First-principles data

When Sc₆BBi₂ (Fm3̄m) is calculated with r2SCAN, the nearest neighbours (Sc–B) is 2.33 Å and the nearest neighbours (Sc–Bi) is 3.27 Å.